When tetrakis(dimethylamido)hafnium adsorbed on a full inhibitor layer of aniline (bound by aniline + OH* → C6H6N* + H2O; 3.9 per nm²) on a-Ta2O5 with a surface OH coverage of 4.7 per nm² (at a gas pressure of 10 Pa, in a 1.27 nm² simulation cell) is calculated with transition-state theory on ωB97M-V//r2SCAN+rVV10 (remark: not checked against measurements; one patch of a glass that a learned potential made; the slab has a lower form; with estimated vibrations), the log10(θ) at adsorption-desorption equilibrium for the intact molecule, 250 °C, reactions ignored is -7.7.
We ran transition-state theory on r2SCAN+rVV10 on dicarbonyl(cyclopentadienyl)(ethyl)ruthenium adsorbed on Cu2O(100) with a bridging OH density of 5.6 nm⁻², as a model of the native oxide on Cu (at a gas pressure of 10 Pa, in a 1.43 nm² simulation cell) (remark: not checked against measurements) and found that its log10(θ) at adsorption-desorption equilibrium for the intact molecule, 250 °C, reactions ignored is -6.6.
We ran transition-state theory on HSE06-D3(BJ)//r2SCAN+rVV10 on bis(ethylcyclopentadienyl)ruthenium adsorbed on a full inhibitor layer of butyltrihydroxysilane (bound by Si(nBu)(OH)3 + H* → SiC4H11O2* + H2O; 2.8 per nm²) on a-SiO2 with a surface OH coverage of 4.1 per nm² (at a gas pressure of 10 Pa, in a 1.45 nm² simulation cell) (remark: not checked against measurements; one patch of a glass that a learned potential made; the slab has a lower form; with estimated vibrations) and found that its log10(θ) at adsorption-desorption equilibrium for the intact molecule, 250 °C, reactions ignored is -6.7.
When bis(ethylcyclopentadienyl)ruthenium adsorbed on a full inhibitor layer of trimethoxy(propyl)silane (bound by Si(nPr)(OMe)3 → SiC6H15O3* + ½ H2; 1.9 per nm²) on Ru(0001) (clean surface) (at a gas pressure of 10 Pa, in a 1.57 nm² simulation cell) is calculated with transition-state theory on rev-vdW-DF2//r2SCAN+rVV10 (remark: not checked against measurements; with estimated vibrations), the log10(θ) at adsorption-desorption equilibrium for the intact molecule, 250 °C, reactions ignored is -7.9.